Na$_2$LiP$_3$O$_9$·4H$_2$O in P$\bar{1}$, no. 2
functional: r2SCAN
m$_e$*: 0.56 m0

BaSrSi in Pnma, no. 62
functional: r2SCAN
m$_e$*: 0.92 m0

ZnVF$_6$ in P$\bar{1}$, no. 2
functional: r2SCAN+U
m$_e$*: 14.00 m0

Cs$_2$TaSI$_5$ in I4mm, no. 107
functional: r2SCAN+rVV10
m$_e$*: 1.00 m0

C$_{10}$H$_2$N$_4$O$_8$Pb$_3$ in C2/c, no. 15
functional: r2SCAN+rVV10
m$_e$*: 3.40 m0

Sn2GeS4 in P21/c
functional: r2SCAN+rVV10
m$_e$*: 0.57 m0

KPdCr2O8 in P-3
functional: r2SCAN
m$_e$*: 5.50 m0

K$_3$Ba$_2$TcO$_6$ in C2/m, no. 12
functional: r2SCAN
m$_e$*: 12.00 m0

In$_3$Al$_2$F$_9$ in R$\bar{3}$c, no. 167
functional: r2SCAN
m$_e$*: 0.89 m0

Cs$_2$SiIBr$_5$ in I4mm, no. 107
functional: r2SCAN+rVV10
m$_e$*: 0.44 m0

Ag$_2$HfCl$_6$ in P$\bar{3}$1m, no. 162
functional: r2SCAN+rVV10
m$_e$*: 1.30 m0

ScSiSe3 in R-3
functional: r2SCAN+rVV10
m$_e$*: 0.99 m0

AgRuF6 in P-31c
functional: r2SCAN
m$_e$*: 18.00 m0

Ra2Cu2NpS5 in C2/m
functional: r2SCAN
m$_e$*: 7.80 m0

K$_3$Au$_3$Sb$_2$ in R$\bar{3}$m, no. 166
functional: r2SCAN+rVV10
m$_e$*: 0.22 m0

Sr$_3$Ga$_3$Ge$_2$SbO$_{14}$ in P321, no. 150
functional: r2SCAN
m$_e$*: 0.40 m0

PrK₃Sb₂O₆ in P-3m1
functional: r2SCAN
m$_e$*: 0.86 m0

BaNiUSe$_3$ in Cmcm, no. 63
functional: r2SCAN+rVV10
m$_e$*: 4.00 m0

AgInTeSe in Cc
functional: r2SCAN+rVV10
m$_e$*: 0.07 m0

half-Heusler YPtSb
functional: r2SCAN
m$_e$*: 0.08 m0

ThRb₃F₇ in Cm
functional: r2SCAN
m$_e$*: 0.66 m0

RbSrMnBr5 in C2/c
functional: r2SCAN+U+rVV10
m$_e$*: 0.39 m0

P$_2$TeS$_8$ in C2/m, no. 12
functional: r2SCAN+rVV10
m$_e$*: 0.21 m0

SrAgCrF$_6$ in P2$_1$/c, no. 14
functional: r2SCAN+U
m$_e$*: 1.00 m0